Relaxed structures from a DFT study of a free-standing 1.41 nm thick (100) film of Mo3Si (Pm-3n); 11 atomic layers, both faces Mo/Si-terminated

They can include metastable forms, forms that only their symmetry keeps from distorting, and reference structures, such as a clean host or a free molecule. Many lattices were held, and may come from another functional.

A film (17 Mo and 6 Si atoms), relaxed in PBEsol:
23
Lattice="4.8891 0 0 0 4.8891 0 0 0 27.2" pbc="T T F"
Si 0 0 7.628
Mo 2.445 1.199 7.758
Mo 2.445 3.69 7.758
Mo 0 2.445 8.565
Mo 1.216 0 10.026
Mo 3.673 0 10.026
Si 2.445 2.445 10.017
Mo 0 2.445 11.11
Si 0 0 12.395
Mo 2.445 1.23 12.413
Mo 2.445 3.66 12.413
Mo 0 2.445 13.6
Mo 1.215 0 14.787
Mo 3.674 0 14.787
Si 2.445 2.445 14.805
Mo 0 2.445 16.09
Si 0 0 17.183
Mo 2.445 1.228 17.174
Mo 2.445 3.661 17.174
Mo 0 2.445 18.635
Mo 1.245 0 19.442
Mo 3.644 0 19.442
Si 2.445 2.445 19.572

A film (17 Mo and 6 Si atoms), relaxed in r2SCAN:
23
Lattice="4.8891 0 0 0 4.8891 0 0 0 27.2" pbc="T T F"
Si 0 0 7.573
Mo 2.445 1.201 7.699
Mo 2.445 3.688 7.699
Mo 0 2.445 8.518
Mo 1.217 0 9.991
Mo 3.672 0 9.991
Si 2.445 2.445 9.982
Mo 0 2.445 11.087
Si 0 0 12.381
Mo 2.445 1.23 12.402
Mo 2.445 3.659 12.402
Mo 0 2.445 13.6
Mo 1.214 0 14.798
Mo 3.675 0 14.798
Si 2.445 2.445 14.819
Mo 0 2.445 16.113
Si 0 0 17.218
Mo 2.445 1.228 17.209
Mo 2.445 3.662 17.209
Mo 0 2.445 18.682
Mo 1.244 0 19.501
Mo 3.646 0 19.501
Si 2.445 2.445 19.627
